Compound	Symmetry	Functional	K0 [GPa]
sodium hafnate	C2/m	r²SCAN	95
GdAl34BN36	P3m1	r²SCAN	199